Calculated properties

gas-phase dissociation MnCp(CO)2(NH3) → Mn(CO)2(NH3) + Cp | r2SCAN-D4//ωB97X-D3(BJ) (remark: not checked against measurements; the double hybrid and the other functionals disagree) | bond dissociation energy at 0 K: 4.14 eV
gas-phase dissociation YCl3(py) → YCl2(py) + Cl, py: pyridine | r2SCAN-D4//ωB97X-D3(BJ) (remark: not checked against measurements) | bond dissociation energy at 0 K: 5.15 eV
the gas-phase dissociation FeI2(CO)2 → FeI2(CO) + CO | CCSD(T)//ωB97X-D3(BJ) (remark: not checked against measurements; a ground state's spin is unsure) | bond dissociation energy at 0 K: 0.65 eV